Computed values

amorphous Ga-Zn mixed oxide with a molar Ga-to-Zn ratio of 5:1, O atom (bonded to 2 Ga and 2 Zn; to 2 Ga and 1 Zn without the defect; 2.91 Å from the defect) at interstitial H (charge -1; as H on metal; nearest metals Ga at 1.7 Å, Zn at 1.7 Å, Ga at 3.0 Å, Ga at 3.1 Å and Ga at 3.2 Å) by r²SCAN (remark: not checked against measurements; a learned potential made the glass; usually not the lowest form at this charge; includes a lasting rearrangement of the glass; without the cell's charged background, about 0.2 eV higher per unit of positive charge; with the core hole its sign may differ) => initial-state ΔBE(O 1s) vs. the O mean in the defect-free film -0.45 eV, initial-state O 1s core-level shift (CLS) from the same atom's binding energy in the pristine structure -0.20 eV
amorphous Ga-Zn mixed oxide with a molar Ga-to-Zn ratio of 1:1, O atom (bonded to 2 Ga and 1 Zn; 3.56 Å from the defect) at interstitial H (charge -1; as a hydroxyl; nearest metals Zn at 2.4 Å, Zn at 2.4 Å, Zn at 2.5 Å, Zn at 2.6 Å and Ga at 2.7 Å) by r²SCAN (remark: not checked against measurements; a learned potential made the glass; metals trap two of the electrons; includes a lasting rearrangement of the glass; without the cell's charged background, about 0.2 eV higher per unit of positive charge; with the core hole its sign may differ) => initial-state ΔBE(O 1s) vs. the O mean in the defect-free film 0.20 eV, initial-state O 1s core-level shift (CLS) from the same atom's binding energy in the pristine structure 0.00 eV
amorphous phase of In-Ga-Zn-O with 1:3:6 cation stoichiometry, O atom (bonded to 2 Ga and 1 Zn; 2.48 Å from the defect) at an O vacancy (charge 0; the missing O was bonded to 1 Ga and 3 Zn; nearest metals Ga at 1.4 Å, Zn at 1.7 Å, Zn at 1.8 Å, Zn at 2.5 Å and Zn at 3.5 Å) by r²SCAN (remark: not checked against measurements; a learned potential made the glass; with the core hole its sign may differ) => initial-state ΔBE(O 1s) vs. the O mean in the defect-free film -0.53 eV, initial-state O 1s core-level shift (CLS) from the same atom's binding energy in the pristine structure -0.34 eV
amorphous In-Ga mixed oxide with a molar In-to-Ga ratio of 1:5, O atom (bonded to 1 In and 2 Ga; 3.97 Å from the defect) at an O vacancy holding one H (charge -1; as H on metal; the missing O was bonded to 3 Ga; nearest metals Ga at 1.6 Å, Ga at 1.8 Å, Ga at 2.5 Å, Ga at 3.4 Å and Ga at 3.6 Å) by r²SCAN (remark: not checked against measurements; a learned potential made the glass; metals trap two of the electrons, and in HSE06 such forms are almost never as stable as charge +1; without the cell's charged background, about 0.2 eV higher per unit of positive charge; with the core hole its sign may differ) => initial-state ΔBE(O 1s) vs. the O mean in the defect-free film 0.16 eV, initial-state O 1s core-level shift (CLS) from the same atom's binding energy in the pristine structure -0.05 eV
amorphous In-Zn oxide (In:Zn = 1:1), O atom (bonded to 2 In and 2 Zn; 3.79 Å from the defect) at interstitial H (charge -1; as H on metal; nearest metals Zn at 1.7 Å, Zn at 1.8 Å, Zn at 2.8 Å, Zn at 3.1 Å and In at 3.5 Å) by r²SCAN (remark: not checked against measurements; a learned potential made the glass; usually not the lowest form at this charge; without the cell's charged background, about 0.2 eV higher per unit of positive charge; with the core hole its sign may differ) => initial-state ΔBE(O 1s) vs. the O mean in the defect-free film -0.02 eV, initial-state O 1s core-level shift (CLS) from the same atom's binding energy in the pristine structure -0.03 eV
amorphous In-Ga mixed oxide with a molar In-to-Ga ratio of 1:1, O atom (bonded to 3 In and 1 Ga; 3.24 Å from the defect) at an O vacancy (charge 0; the missing O was bonded to 2 In and 2 Ga; nearest metals Ga at 1.3 Å, In at 1.9 Å, In at 2.2 Å, Ga at 2.6 Å and Ga at 3.6 Å) by r²SCAN (remark: not checked against measurements; a learned potential made the glass; with the core hole its sign may differ) => initial-state ΔBE(O 1s) vs. the O mean in the defect-free film -0.23 eV, initial-state O 1s core-level shift (CLS) from the same atom's binding energy in the pristine structure 0.03 eV
amorphous In-Zn oxide (In:Zn = 2:1), O atom (bonded to 3 In and 1 Zn; 3.91 Å from the defect) at interstitial H (charge +1; as a hydroxyl; nearest metals Zn at 2.4 Å, Zn at 2.5 Å, In at 2.6 Å, Zn at 2.6 Å and Zn at 3.0 Å) by r²SCAN (remark: not checked against measurements; a learned potential made the glass; without the cell's charged background, about 0.2 eV higher per unit of positive charge; with the core hole its sign may differ) => initial-state ΔBE(O 1s) vs. the O mean in the defect-free film 0.49 eV, initial-state O 1s core-level shift (CLS) from the same atom's binding energy in the pristine structure 0.04 eV
InGaZnO₄ in the amorphous phase, O atom (bonded to 2 Ga and 1 Zn; 3.83 Å from the defect) at an O vacancy holding one H (charge -1; as H on metal; the missing O was bonded to 2 In, 1 Ga and 1 Zn; nearest metals In at 1.8 Å, Zn at 1.9 Å, Ga at 2.3 Å, In at 2.6 Å and Zn at 3.0 Å) by r²SCAN (remark: not checked against measurements; a learned potential made the glass; it may ionize in a larger cell; metals trap two of the electrons, and in HSE06 such forms are almost never as stable as charge +1; without the cell's charged background, about 0.2 eV higher per unit of positive charge; with the core hole its sign may differ) => initial-state ΔBE(O 1s) vs. the O mean in the defect-free film 0.18 eV, initial-state O 1s core-level shift (CLS) from the same atom's binding energy in the pristine structure -0.41 eV